A substitutional O impurity at the N site (O_N) in aluminum nitride (charge +1, no free-carrier scattering, 1e20 defects/cm³, 300 K, relaxation-time approximation) was studied in r²SCAN + T-matrix and Boltzmann transport (remark: this method missed its lab check on dopants that give free carriers; the defect's scattering is probably a little low), where its phonon frequency (below which 50% of the heat is carried) equals 4.8 THz and its phonon mean free path (below which 50% of the heat is carried) equals 360 nm.
Within r²SCAN + T-matrix and Boltzmann transport, a substitutional Ga impurity at the Al site (Ga_Al) in sapphire (aluminum oxide) (neutral, 1e20 defects/cm³, 300 K, relaxation-time approximation) (remark: this method missed its lab check) is found to have a phonon frequency (below which 50% of the heat is carried) of 4.5 THz and a phonon mean free path (below which 50% of the heat is carried) of 50 nm.